* diamond (C), V_{C}-N_{C} associate, charge state -1, C_3v symmetry: HSE06 at r2SCAN's lattice interatomic distance d_N–C from the defect N, averaged over 3 adjacent C atoms 1.469 angstrom
* amorphous La2Hf2O7 with one added Ru atom, charge state -1, averaged over the lowest-energy site in each cell: r2SCAN meta-GGA (remark: a learned potential made the glass) Bader charge of Ru -0.32 e, M_tot 1 Bohr magnetons
* alpha-Al2O3 (space group R-3c), Ca on Al's site next to F on O's site, charge -1, spin 1/2, about C1 symmetry, nucleus: F with 1 Al at 1.72 Å and 1 Ca at 2.09 Å, part of the defect, 2.66 Å from the atom with the most spin: HSE06 hybrid DFT (remark: this charge is never the stable one; in a test radical the isotropic part was over 25% off the all-electron value) smallest-magnitude principal value of the ¹⁹F hyperfine tensor 834 MHz, ¹⁹F hyperfine A-tensor eigenvalue with the second-largest absolute value 849 MHz, largest-magnitude principal value of the ¹⁹F hyperfine tensor 1207 MHz, core-polarisation correction to a_iso(¹⁹F) -64.4 MHz
* 4H-SiC (space group P63mc), As on Si's site next to vanadium (V, which isn't a vacancy) on Si's site, on the hexagonal site of Si and the quasi-cubic site of Si, net spin 0 μB at charge +2 and 1 μB at charge +1: DD-r2SCAN (remark: the pair isn't bound at some charges; such values missed their lab check) emission FWHM at 0 K for electron capture in charge state +2 0.40 eV
* the reaction CH3OH* → CH2OH* + H* on Ir(111) precovered with 7.8 Cl per nm², 1.03 nm² cell: harmonic transition-state theory on RPBE//rev-vdW-DF2 (remark: the barrier may be too high, as the path starts above the reactants' lowest state; the layer rearranges into a higher form than its reference, and a lower one may exist; the search may have missed a lower arrangement of the layer) log10 of the reactive sticking coefficient at 300 °C, neglecting site blocking by the layer -16.6
* a free-standing (001) film of 6 cation layers cut from antipolar orthorhombic (Pbca) ZrO2, indexed on a 10.1 × 5.3 × 5.1 Å cell, at +1.5% biaxial strain, bare: PBEsol on r2SCAN+rVV10 geometries (remark: not checked against measurements; it may have no barrier to the lower form; only metastable) E_surf (mean of both faces, relative to the equally strained crystal) 1.57 J m-2, relative energy (unstrained monoclinic P21/c bulk taken as zero) 515.5 meV per cation, absolute vacuum-level difference between the two surfaces 0.00 eV
* amorphous Ga-Zn oxide (Ga:Zn = 5:1), O atom (bonded to 2 Ga and 1 Zn; 3.11 Å from the defect) at interstitial H (charge -1; as H on metal; nearest metals Ga at 1.6 Å, Ga at 2.3 Å, Ga at 2.6 Å, Ga at 3.0 Å and Ga at 3.2 Å): r2SCAN meta-GGA (remark: not checked against measurements; a learned potential made the glass; usually not the lowest form at this charge; without the cell's charged background, about 0.2 eV higher per unit of positive charge; with the core hole its sign may differ) O 1s BE shift (initial state only) vs. mean O BE of the defect-free film -0.59 eV, O 1s binding energy shift in the initial-state approximation, relative to the same atom without the defect -0.27 eV
* monoclinic HfO2 (space group P21/c), Nb on Hf's site next to Sc on Hf's site, in its lowest form at each charge: HSEsol (remark: not checked against measurements) relaxation volume at charge -1, Fermi level at the top of the valence band 0.7 Å^3, relaxation volume in charge state -1 with the Fermi level at the conduction band minimum -1.1 Å^3
* the reaction AlH(CH3)2* → Al(CH3)2* + H* on Al-terminated θ-CuAl2(001) precovered with 1.1 iPr-amd per nm², 1.83 nm² cell, iPr-amd: N,N'-diisopropylacetamidinate: r2SCAN+rVV10//rev-vdW-DF2 (remark: the same calculation in rev-vdW-DF2 missed its lab check on clean surfaces' barriers) activation energy from the adsorbed reactant 0.66 eV, reverse activation energy relative to the separately adsorbed products 0.23 eV, transition-state energy relative to the gas-phase reactant -1.09 eV
* the gas-phase dissociative ionization e⁻ + TaCl3(OiPr)2 → TaCl3(OiPr) + OiPr⁺ (rearranged) + 2 e⁻: r2SCAN-D4//ωB97X-D3(BJ) (remark: not checked against measurements) thermochemical threshold E_th(0 K) 9.95 eV
* an extra Ir atom in amorphous Zr2Al2O7, mean over cells' lowest sites: DD-PBE0 on r2SCAN geometries (remark: not checked against measurements; a learned potential made the glass) (+3/+1) defect level above the top of the valence band 2.72 eV, (+1/-1) defect level above the top of the valence band 4.21 eV
* reaction Co(iPr-amd)2* → Co(CH3CH(CH2)NC(CH3)NCH(CH3)CH3)(iPr-amd)* + H* on Co/Si-terminated CoSi(100) precovered with 3.8 I per nm², 1.56 nm² cell, iPr-amd: N,N'-diisopropylacetamidinate: rev-vdW-DF2 (remark: the barrier may be too high, as the path starts above the reactants' lowest state; the search may have missed a lower arrangement of the layer) carbon-hydrogen distance in the activated complex (bond being broken) 1.82 angstrom, transition-state imaginary-mode wavenumber with immobile slab atoms, sign dropped 313 1/cm, net QTAIM charge on the adsorbate in the transition state 0.16 e, ZPE correction to E_a,fwd -0.16 eV
* wurtzite AlN (space group P63mc, No. 186), Sr_{Al}, charge 0, spin 1/2, about Cs symmetry, nucleus: N with 4 Al at 1.85 to 1.90 Å, 2.73 Å from the atom with the most spin, mean of 2 alike: HSE06 hybrid DFT ¹⁴N isotropic hyperfine coupling constant 4.13 MHz, ¹⁴N anisotropic hyperfine constant b (A∥ = a + 2b) 3.10 MHz, ¹⁴N NQCC -0.15 MHz, quadrupolar asymmetry parameter η_Q 0.67, ∫(ρ↑ − ρ↓) dV over the atom's Voronoi cell 0.052 electrons, s-projected spin magnetization within the atom's PAW sphere 0.002 electrons
* single Hf atom adsorbed at the B step edge (triangular microfacet) of Pd(111): RPBE (remark: the adatom is metastable, as it's lower once it enters or rearranges the surface; the slab's magnetism may be an artefact) step attachment energy at the ascending step edge, relative to the terrace (negative if bound to the step) -1.233 eV
* near-interface Si dangling bond with three Si back-bonds at HfO2/Si(001), 0.7 Å into the Si from interface 2, the lower (001) face of Si against HfO2, total charge 0, reaction: Si-H + NH3 → Si-NH2 + H2: r2SCAN+rVV10 (remark: one path at one site in one model; an end point may not be fully relaxed; the products have a lower arrangement; not checked against measurements) ΔE = E_final − E_initial 0.02 eV
* amorphous In-Ga oxide (In:Ga = 1:2), O atom (bonded to 2 In and 1 Ga; 2.67 Å from the defect) at an O vacancy (charge +2; the missing O was bonded to 2 In and 2 Ga; nearest metals Ga at 2.3 Å, In at 2.4 Å, Ga at 2.4 Å, In at 2.4 Å and Ga at 3.3 Å): r2SCAN meta-GGA (remark: not checked against measurements; a learned potential made the glass; without the cell's charged background, about 0.2 eV higher per unit of positive charge; with the core hole its sign may differ) O 1s BE shift (initial state only) vs. mean O BE of the defect-free film 0.08 eV, O 1s binding energy shift in the initial-state approximation, relative to the same atom without the defect 0.36 eV
* Ru_3 cluster on the clean GaN(10-10) surface, lowest-energy isomer identified, without surface reaction: r2SCAN+rVV10 (remark: this method missed its lab check; the intact adatom is only metastable; the flat form isn't level) cluster binding energy per atom vs. separated adatoms on the surface (positive = bound) 1.16 eV, detachment energy of one atom to an isolated adatom 1.30 eV
* Al (space group Fm-3m, No. 225), random substitution of aluminum by ruthenium, N_defects/N_sites = 5.8/100: DFT (PBEsol) ρ_calc 3.31 g/cc, volume change relative to the perfect crystal with the same number of lattice sites (uncertainty at least 0.5 percentage points) -3.2 %
* reaction MoF5* + H* -> MoF4* + HF* on silicon-terminated Mo3Si(110) precovered with 14.8 H/nm², in-plane cell area 1.35 nm²: optB88-vdW//rev-vdW-DF2 (remark: the same calculation in rev-vdW-DF2 missed its lab check on clean surfaces' barriers; the layer rearranges into a higher form than its reference, and a lower one may exist; it may split as it lands; only an estimate, as no saddle converged) energy barrier measured from the isolated adsorbed reactants 2.20 eV
* H_i near the Al2O3/Al0.25Ga0.75N(0001) interface, a-Al2O3/Al0.25Ga0.75N(000-1) (N face) interface 2, 2.1 Å into the a-Al2O3, 1 O bonded at q = +1, 2 Al bonded at q = -1: HSE06 hybrid DFT (remark: one site in one model; one charge is only metastable; this method missed its lab check) E_t − E_v (+1/0), Al0.25Ga0.75N 4.38 eV, E_C − E_t (+1/0, Al0.25Ga0.75N) -0.67 eV, E_t − E_v (+1/0), a-Al2O3 5.24 eV, conduction band minimum of amorphous Al2O3 minus the (+1/0) charge transition level 0.20 eV
* MoCl5 on B-precovered Mo(321) (16.2 B/nm²), in-plane cell area 1.11 nm²: optB88-vdW//rev-vdW-DF2 (remark: the same calculation in rev-vdW-DF2 missed its lab check on clean surfaces; it may split as it lands; the search may have missed a lower arrangement of the layer) adsorption energy, with more negative values meaning stronger binding -4.15 eV
* In-Ga-Zn oxide (amorphous, 2:3:1 metal atomic ratio), O atom (neighbours Ga at 1.88 Å (which has 4 O), Zn at 1.94 Å (4 O), In at 2.33 Å (5 O); 1.53 Å from the defect) at an O vacancy (charge +2; the missing O was bonded to 2 In, 1 Ga and 1 Zn; nearest metals Ga at 1.7 Å, Zn at 2.1 Å, In at 2.4 Å, In at 2.5 Å and In at 3.5 Å), 1 eV broadening applied, energy calibrant: measured ZnO peak: r2SCAN with a full core hole (remark: such values missed their lab check; a learned potential made the glass; includes a lasting rearrangement of the glass) photon energy at which the O K-edge absorption cross section first reaches 0.25 Mb 531.69 eV, absorption-weighted mean photon energy ⟨E⟩ at the O K edge from 528 to 548 eV 537.90 eV, X-ray energy at which the O K-edge absorption has its only peak 534.4 eV
* β-phase Ga2O3(010), clean and reconstructed, recoil ejection of Ga from the surface, 14.6 eV Ga recoil perpendicular to and away from the surface, site 0.29 Å below the outermost atom, 4 Ga–O surface bonds, cell area 1.37 nm², 0 K, one run: r2SCAN molecular dynamics height gained by the gallium atom after 8.51 fs 0.53 angstrom, height gained by the gallium atom after 18 fs 1.06 angstrom, height gained by the gallium atom after 26.99 fs 1.51 angstrom, height gained by the gallium atom after 38.98 fs 2.04 angstrom, height gained by the gallium atom after 51.81 fs 2.58 angstrom, height gained by the gallium atom after 63.22 fs 3.03 angstrom
* MgAl2O4 spinel (space group Fd-3m, No. 227), vanadium substitutional on Mg: HSE06 hybrid DFT (remark: less sure for a partly filled d or f shell; a charge may not be stable; the host's gap may be too narrow; this method missed its lab check) (0/-1) defect level above the top of the valence band 7.18 eV, (0/-1) defect level below the bottom of the conduction band 0.00 eV
* a shorted capacitor of wurtzite Al0.86Sc0.14N (0001) between Ta-ended TaN(111) electrodes, 8 cation planes thick, ordered alloy with zigzag chains of the rarer cation, rock-salt TaN strained to fit the film, abrupt single-domain model: HSE06 band edges on the r2SCAN+rVV10 line-up (remark: this method missed its lab check; an electrode reconstructed) electron barrier Φ_e at the interface with negative bound polarization charge 2.11 eV, Φ_n (P pointing toward the interface) 2.28 eV, p-type Schottky barrier with polarisation pointing away from the interface 2.71 eV, hole barrier Φ_h at the interface with positive bound polarization charge 2.53 eV
* reaction in water in which H2O2, acting with NH3, oxidizes the Ge–Si bond of GeH(OH)2-SiH3 (a molecular model of SiGe), 3 additional explicit water molecules, 1 M preassociated etchant, stepwise oxidation: PBE0-D3(BJ)/SMD//B3LYP-D4 (remark: this method missed its lab check; the change with temperature is unreliable; ωB97M-V's barriers for Ge and SiGe are far above those from measured etch rates) log10 of the pseudo-first-order Eyring rate constant per bond in s⁻¹ at 80 °C and 1 mol/L preassociated etchant 4.0
* diffusion of Sb along the (10-12)[1-210] symmetric tilt GB in hcp Ru: RPBE (remark: the same calculation in r2SCAN missed its lab check) energy of the segregated solute minus that at its most stable site in bulk Ru -0.38 eV
* NbB2 (space group P6/mmm, No. 191), Rh_{Nb}: RPBE on r2SCAN geometries (remark: not checked against measurements) dissolution energy of Rh with elemental bulk Rh and Nb as reference states 2.28 eV
* near-interface Si dangling bond with three O back-bonds at SiO2/Si-strained Si0.75Ge0.25(110), 4.3 Å into the amorphous SiO2 from interface 2, total charge 0, reaction: Si-H + HF → Si-F + H2: HISS (remark: one path at one site in one model; not checked against measurements) forward barrier height 1.82 eV
* Cd-alloyed BaTiO3 perovskite with 1 Cd on the Ba sublattice per 8 formula units, stress-free, space group Amm2, pseudocubic axes a ≤ b ≤ c: DFT (PBEsol) (remark: not checked against measurements; functionals give different space groups; the cell is polar, so this may be a frozen ferroelectric's response; includes local shifts around the defects) polarization estimated from nominal ionic charges 28.4 μC cm⁻²
* Al on Ga's site with added F near the interface of amorphous HfO2 on amorphous InGaZnO4, 2.9 Å into the amorphous InGaZnO4 from interface 1: r2SCAN meta-GGA (remark: one site in one model; its depth differs with its charge; not checked against measurements) F dissociation energy to interstitial F 5.0 Å into a-InGaZnO4, E_F at mid-gap of a-InGaZnO4 0.36 eV, E_bind (> 0 if bound) relative to interstitial F 5.0 Å into amorphous InGaZnO4, E_F at CBM (a-InGaZnO4) 0.36 eV
* bixbyite Y2O3, V_{O}-Al_{Y} associate, lowest-energy configuration for each charge state: DD-r2SCAN (remark: not checked against measurements) relaxation volume in charge state 0 -8.3 Å^3, lower bound over defect orientations of the formation energy change per unit tensile biaxial strain in the (001) plane, defect charge 0 42 meV/%, max. slope of formation energy vs. (001) biaxial tensile strain across orientational variants of the defect, charge 0 103 meV/%, lowest slope of formation energy vs. tensile strain among defect orientations, uniaxial stress along [110], charge 0 11 meV/%, dE_f/dε for uniaxial stress ∥ [110] (ε > 0 in tension, q = 0, max. over orientations) 61 meV/%